| crystal | space group | functional | computed energy gap [eV] |
|---|---|---|---|
| orthorhombic Cr2NiB2 | Immm | TM | 0.0 |
| monoclinic Pb4Cd2S3Se3 | C2/m | DFT-r2SCAN | 0.7 |